Simulation summary

rev-vdW-DF2 predicts that Fe3Ni4Co in I4/mmm (with the lattice vectors of CoPt4Fe3) (remark: doubtful) has a near-Fermi-level density of states (DOS, window half-width ≈ 0.4 eV) of 1.036 states/eV per atom, a spin polarization around the Fermi energy of -65.42 % and a maximum local spin moment of 2.901 μ_B. r2SCAN50 gives 3R-MoS2 (+3% [1-100]/[0001] shear strain) a calculated VBM–CBM gap of 3.63 eV. HSEsol predicts that SnAuSr2 in Amm2 (remark: without LO-TO splitting) has an ω_max(Γ) of 154 cm^-1. DFT (PBEsol) gives Mg2Hg3Te5 in I-4m2 an extinction coefficient k at 193 nm of 2.308.